Calculated properties

| crystal | space group | system | method | remark | result |
|---|---|---|---|---|---|
| amorphous In-Ga-Zn oxide (In:Ga:Zn = 2:1:2) | - | O atom (bonded to 2 In and 1 Ga; 2.91 Å from the defect) at interstitial H (charge -1; as a hydroxyl; nearest metals In at 2.6 Å, In at 2.7 Å, Ga at 2.7 Å, In at 2.8 Å and In at 3.0 Å) | r2SCAN meta-GGA | such values missed their lab check; a learned potential made the glass; it may ionize in a larger cell; metals trap two of the electrons, and in HSE06 such forms are almost never as stable as charge +1; includes a lasting rearrangement of the glass | nuclear quadrupole coupling constant C_Q of ¹⁷O 4.68 MHz; asymmetry parameter of the nuclear quadrupole interaction 0.33 |
| step Al(C2H5)3Cl* + Cu* -> Al(C2H5)2Cl* + Cu(C2H5)* over Al/Cu-terminated θ CuAl2(101) | - | - | RPBE//rev-vdW-DF2 | only an estimate, as no saddle converged | activation barrier from reactants adsorbed at infinite separation 0.46 eV |
| hydroxylated α-cristobalite SiO2(101) (single silanols, 4.9 OH/nm²) | - | O atom (in C9H24N3O3Zr; bonded to O and C; accepting 2 H bonds from O) of the adsorbed product of the step O-Zr(NEtMe)3* + O3 → O-Zr(NEtMe)2(NMeCHMe-OOOH)* (earlier: Zr(NEtMe)4 binds at O-H and loses NEtMe as HNEtMe), θ = 0.61 nm⁻² | r²SCAN+rVV10 | the product may have lower forms | d(O–O) 1.43 Å; length of the O–C bond 1.59 Å; shortest H···acceptor distance among hydrogen bonds accepted from O 1.72 Å; height above the topmost non-hydrogen atom of the adsorbate-free surface 1.5 Å |
| a-In-Zn-O (cation ratio In:Zn = 1:1) | - | O atom (bonded to 3 In and 1 Zn; 3.81 Å from the defect) at interstitial H (charge -1; as H on metal; nearest metals In at 1.9 Å, In at 2.0 Å, In at 2.6 Å, In at 3.2 Å and In at 3.5 Å) | r2SCAN meta-GGA | such values missed their lab check; a learned potential made the glass; usually not the lowest form at this charge | nuclear quadrupole coupling constant C_Q of ¹⁷O 3.09 MHz; asymmetry parameter of the nuclear quadrupole interaction 0.32 |
| antipolar o-ZrO2 (Pbca) with 6.25% of cation sites occupied by Y and 6.25% by Nb | - | +2% biaxial strain relative to the polar phase's (001) plane, lowest-energy orientation for this phase, one Zr28Y2Nb2O64 SQS cell | DFT-LDA | not checked against measurements | relative energy with respect to the ferroelectric Pca2_1 film -19.2 meV per formula unit |
| amorphous 1:2:1 indium-gallium-zinc oxide | - | O atom (bonded to 2 In and 2 Zn; 3.93 Å from the defect) at interstitial H (charge -1; as a hydroxyl; nearest metals Ga at 2.3 Å, Ga at 2.3 Å, Zn at 2.8 Å, Zn at 3.0 Å and In at 3.0 Å) | LAK on r²SCAN geometries | such values missed their lab check; a learned potential made the glass; metals trap two of the electrons, and in HSE06 such forms are almost never as stable as charge +1; includes a lasting rearrangement of the glass | nuclear quadrupole coupling constant C_Q of ¹⁷O 2.27 MHz |
| wurtzite Al0.67Sc0.33N(0001) capacitor with short-circuited Mo(110) electrodes | - | 8 cation planes thick, ordered alloy with zigzag chains of the rarer cation, at -1% biaxial strain, bcc Mo strained to fit the film, abrupt single-domain model | PBEsol on r²SCAN+rVV10 geometries | not checked against measurements; the electrode is strained by up to 5.3% | out-of-plane electric field Ez inside the film (negative if antiparallel to P) -0.5 MV/cm |
| amorphous InGaZnO4 with 6.9 OH per nm² | - | Ga atom (bonded to 3 N, and to O of the surface) of intact adsorbed Ga(NMe2)3, coverage 0.86 per nm² | r²SCAN on r²SCAN+rVV10 geometries | one small patch, and a learned potential made the glass; the surface is metastable, as it has a lower form; a bond of the surface opens | ground-state Bader charge of Ga 1.71 e; net Bader charge of the core-ionized gallium atom, core-hole charge included 2.04 e; Bader electrons gained by the adsorbate upon core-hole creation (overestimates the charge transfer) 0.23 |
| adsorbate-free W(100) | - | one impact of a neutral 8 eV He atom, normal incidence, impact parameters 1.29 Å and 1.64 Å to two topmost W atoms, T = 0 K | PBEsol molecular dynamics | not checked against measurements; the slab relaxed to another structure in this functional; one trajectory, not a mean | He projectile depth at deepest penetration (from the topmost host atom, positive downward) 0.36 Å; maximum kinetic energy of any recoiling slab atom 0.48 eV |
| baddeleyite-type HfO2 | - | W atom occupying a Hf lattice site paired with a Sn atom occupying a Hf lattice site, charge -2, spin 1, about C1 symmetry, nucleus: Hf with 7 O at 2.04 to 2.24 Å, 3.39 Å from the atom with the most spin | DD-PBE0 on HSE06 geometries | hardly checked against measurements for such a metal; the isotropic part lacks core polarization | isotropic component of the ¹⁷⁷Hf hyperfine tensor 9.18 MHz; ¹⁷⁷Hf anisotropic hyperfine parameter b (A∥ = a + 2b) 0.26 MHz |
| orthorhombic TiSi | Pnma | Co solute, chemical potentials bounded by the elemental phases or spontaneous vacancy formation, competing compounds not considered | PBEsol on r²SCAN geometries | not checked against measurements | activation energy for interstitial diffusion at equilibrium under Ti-rich conditions, referenced to the most stable site 3.68 eV; activation energy for interstitial diffusion at equilibrium under Si-rich conditions, referenced to the most stable site 2.63 eV |
| 3C-GaP | - | Cu atom occupying a Ga lattice site, total magnetic moment 1 μB for q = -1 and 0 μB for q = -2 | HSE06 hybrid DFT | - | mass-weighted displacement ΔQ between charge states -1 and -2 1.73 amu^½ Å; largest atomic displacement between the -1 and -2 charge states 0.07 Å |
| In_5 on clean Si(100)-p(2×2) with buckled dimers | - | most stable isomer lying flat on the surface | r²SCAN+rVV10 | the flat form isn't level | shortest In-In internuclear distance in the cluster 2.88 Å; shortest adsorbate–Si(surface) distance 2.66 Å; sum of the Hirshfeld spin moments of the cluster atoms 0.5 Bohr magnetons; cluster–support adhesion energy, E_adh (gas-phase cluster fixed in the adsorbed geometry as reference, positive for binding) 10.55 eV |
| amorphous 3:2:1 indium-gallium-zinc oxide | - | In atom (bonded to 6 O; 3.12 Å from the defect) at an O vacancy holding one H (charge +1; as H on metal; the missing O was bonded to 2 In, 1 Ga and 1 Zn; nearest metals Ga at 1.9 Å, Zn at 2.1 Å, In at 2.3 Å, In at 2.7 Å and In at 3.2 Å) | LAK on r²SCAN geometries | such values missed their lab check, which had only other elements; a learned potential made the glass; the sign means little, as η is near 1 | ¹¹⁵In quadrupole coupling C_Q (eQV_zz/h) 272 MHz |
| adsorbate-free Au(111) surface | - | ordered monolayer of the sulfonic acid C6H6O3S (R-SO3H → RSO3* + ½ H2, R = phenyl), areal density 4.58 nm⁻², 2-molecule supercell | rev-vdW-DF2 | this kind of calculation missed its lab check; such tilts were far too large; without the herringbone reconstruction | average angle between the molecular tails and the surface normal 1.5 degrees |
| hexagonal La2O3 | - | Mn atom occupying a La lattice site, charge +2, spin 1, about C3v symmetry, nucleus: O with 1 Mn at 1.68 Å and 3 La at 2.72 to 2.85 Å, 1.68 Å from the atom with the most spin, mean of 3 alike | DD-PBE0 on HSE06 geometries | - | ¹⁷O A_iso -3.62 MHz; ¹⁷O dipolar hyperfine coupling T (A∥ = a_iso + 2T) -9.85 MHz; ¹⁷O quadrupolar coupling constant CQ -4.38 MHz; ∫(ρ↑ − ρ↓) dV over the atom's Voronoi cell 0.040 electrons |
| amorphous 2:3:1 indium-gallium-zinc oxide | - | In atom (bonded to 5 O at 2.05 to 2.26 Å), melt-quench model no. 6, without defects | LAK on r²SCAN geometries | such values missed their lab check, which had only other elements; a learned potential made the glass; the sign means little, as η is near 1 | ¹¹⁵In quadrupole coupling C_Q (eQV_zz/h) 160 MHz |
| C_Si defect near the SiO2/4H-SiC interface, polar-face model 3 | - | Si-face 4H-SiC (0001) with SiO2, interface 1, site 0.8 Å inside the 4H-SiC bonded to 3 C atoms and 1 O atoms | HSE06 hybrid DFT | one site in one model; this method missed its lab check | C-13 isotropic hyperfine constant (A_iso) on the maximum-spin atom, charge state +1 89.7 MHz |
| tetragonal TiPbO3 | P4mm | interstitial Cl | HSE06 hybrid DFT | the guest may have taken a host atom's site | nearest-neighbour Cl–Ti distance, charge state +3 2.45 Å |
| cubic AlSb | F-43m | struck Sb lattice atom, single 17.2 eV recoil along [-0.2 -1 -0.57] in a 144-atom cell at 0 K, 4-fold Al coordination, launched 29° from the vector to a bonded neighbour, initial line of flight passing 1.3 Å from the Al atom 2.3 Å ahead | r²SCAN molecular dynamics | - | PKA displacement at t = 75.99 fs 2.70 Å; PKA displacement at t = 117.63 fs 3.27 Å; PKA displacement at t = 171.2 fs 3.57 Å; PKA displacement at t = 258.86 fs 3.32 Å; PKA displacement at t = 385.47 fs 2.49 Å; PKA displacement at t = 577.49 fs 0.63 Å |
| cubic Al2Au | Fm-3m | - | RPBE on rescaled r²SCAN geometries | not checked against measurements | bulk Sharvin conductance per unit area in the [110] direction at 300 K 0.698 ×10¹⁵ S/m² |
| antipolar o-ZrO2 (001) film (Pbca, freestanding, 6 cation layers thick) | - | hkl in the 10.1 × 5.3 × 5.1 Å cell setting, O → 2 F substitution at a coverage of 2 per 53 Å² on each surface | r²SCAN on r²SCAN+rVV10 geometries | not checked against measurements | surface formation energy (mean of both faces, relative to the crystal and free HF and H2O at 0 K) -0.1 J m⁻²; relative energy ΔE with the bulk m-phase (P21/c) and isolated HF and H2O at 0 K as reference states 18.6 meV per cation; ΔE_bulk of the parent phase relative to the m-phase (P21/c) 39.8 meV per cation; absolute electrostatic potential energy difference between the vacuum regions on either side of the slab 0.00 eV |
| 4H-SiC | - | interstitial Ru, 4H polytype, charge +1, spin 1/2, about Cs symmetry, nucleus: C with 4 Si at 1.86 to 1.98 Å and 1 Ru at 2.35 Å, 2.35 Å from the atom with the most spin | r²SCAN on HSE06 geometries | rough, as it's sensitive to the k-mesh; in a test radical the isotropic part was over 25% off the all-electron value | isotropic ¹³C hyperfine coupling constant 28.8 MHz; dipolar ¹³C hyperfine coupling constant T (A∥ = a_iso + 2T) 5.59 MHz |
| ZnEt2 adsorbed on Ge(100)-(2×1), with one SH and one H on each dimer, and every SH on the same side of the row | - | coverage 0.78 per nm², reacted: split into ZnC2H6S (with SH from the surface, unbound) and C2H5 (on Ge), 1 Zn-C bond opened | ωB97M-V//r²SCAN+rVV10 | not checked against measurements; other products may be lower | reaction energy for chemisorption from the gas, with reaction at the surface (negative = exothermic) -1.20 eV |
| gas-phase dissociative ionization e⁻ + BMe2(tBu) → BMe2 + tBu⁺ + 2 e⁻ | - | - | CCSD(T)//ωB97X-D3(BJ) | not checked against measurements | thermochemical threshold Eth(0 K) 10.84 eV |
| hydroxylated anatase TiO2(001) at a terminal OH coverage of 4.7 nm⁻² | - | N atom (in C8H25N4Ti; bonded to H, 2 C and Ti; donating an H bond to O) of reacted Ti(NMe2)4 (turned into C8H25N4Ti (with H from the slab, on O)), θ = 0.78 nm⁻² | HSE06 ΔSCF on r²SCAN+rVV10 geometries | not checked against measurements; the real surface's full reconstruction is left out; other products may be lower | N 1s CLS vs. N bonded to 2 C and Ti in gaseous tetrakis(dimethylamido)titanium(IV) 2.80 eV |
| SiO2/GaN structure with polar interfaces | - | N dangling bond (backed by three Ga) with O in place of the N (charge 0; 1.0 Å into the GaN from the interface at the N face (000-1) of GaN; nearest its centre are O at 0.0 Å, Ga at 1.9 Å and Ga at 1.9 Å) in a stack | PBEsol on HSE06 geometries | atoms' shifts narrowly missed their lab check; one small model of the interface | mean initial-state Ga 2p core-electron binding energy shift (ΔCEBE) induced by the defect on 2 atoms lying 1.9 Å from its centre, the lower in value of 2 classes at that radius 0.06 eV; defect-induced ΔEB(Ga 2p) (initial state, one atom 1.9 Å from the defect center, higher of 2 distinct values there) 0.11 eV; initial-state contribution to the defect-induced N 1s binding-energy shift ΔEB, averaged over 2 atoms at a distance of 2.9 Å from the defect center -0.04 eV; Ga 2p ΔBE due to the defect (initial state, single atom, r = 2.9 Å from the defect centre) -0.02 eV; N 1s ΔBE due to the defect (initial state, single atom, r = 3.0 Å from the defect centre) -0.03 eV; O 1s ΔBE due to the defect (initial state, single atom, r = 3.0 Å from the defect centre) -0.16 eV |
| HF + Ge(GeH3)3(OGeH3) → GeF(GeH3)2(OGeH3) + GeH4 (in water) | - | 1 M in pure H2O, no dissociation, no explicit solvent waters | r²SCAN-D4/SMD//B3LYP-D4 | checked against only a few measurements; the continuum hydrates HF too weakly | reaction free energy at 25 °C -48.0 kJ/mol |
| a-In-Zn-O (cation ratio In:Zn = 2:1) | - | Zn atom (neighbours O at 1.92, 1.95, 1.97 and 2.13 Å; nearest metal Zn at 2.69 Å; 2.83 Å from the defect) at interstitial H (charge +1; as a hydroxyl; nearest metals In at 2.7 Å, In at 2.8 Å, Zn at 2.8 Å, In at 2.9 Å and In at 3.1 Å) | HSE06 on r²SCAN geometries | such values missed their lab check; a learned potential made the glass | electric quadrupole interaction constant C_Q(⁶⁷Zn) 35.3 MHz; asymmetry parameter of the nuclear quadrupole interaction 0.51 |
| Si dangling bond (backed by two Si and one Ge) with added H near the interface of SiO2 on Si0.5Ge0.5(001) strained to Si | - | 0.8 angstroms inside the Si0.5Ge0.5 from interface 2 | HISS | one site in one model; a lower structure may be missing; the same calculation in HSE06 missed its lab check | reaction energy ΔE of passivation by atom exchange with H2 molecules, for a Fermi level in the middle of the Si0.5Ge0.5 band gap (ΔE < 0 if exothermic) -1.18 eV |
| oxygen outdiffusion at the ruthenium (10-10) surface | - | O coverage 14.4 atoms/nm² (10 per cell), most weakly bound atom moving from its most stable subsurface site (depth ≤ 2.15 Å) to its most stable surface site, the rest staying adsorbed | BEEF-vdW on rescaled rev-vdW-DF2 geometries | not checked against measurements | overall ΔE‡ (no ZPE correction) 0.66 eV |
| short-circuited TiN(111)/Pca2_1-Hf0.5Zr0.5O2(001)/TiN(111) heterostructure with each electrode terminated by its Ti plane | - | 8 cation planes thick, ordered alloy, rock-salt TiN strained to fit the film, abrupt single-domain model, polarization counted from cubic fluorite, with Ta in place of all the outermost cations and 1/2 O added for each outermost cation at its top interface, polarized toward the top interface | LDA on r²SCAN+rVV10 geometries | not checked against measurements | out-of-plane electric field Ez inside the film (negative if antiparallel to P) 1.3 MV/cm |